DFT-r2SCAN run on monoclinic Ca2GaO6V in #14 finished: elastic constant C11 = 315 GPa, elastic constant C12 = 126 GPa, elastic constant C13 = 132 GPa, elastic constant C22 = 307 GPa, elastic constant C23 = 128 GPa, elastic constant C33 = 317 GPa
r²SCAN+rVV10 run on orthorhombic AsBiSr2Zn in #36 finished: distance to the convex hull = 3 meV/atom, E_coh per atom = 3.24 eV atom⁻¹, crystal density = 5.71 g/cc, DFT+SOC formation energy = -0.993 eV atom⁻¹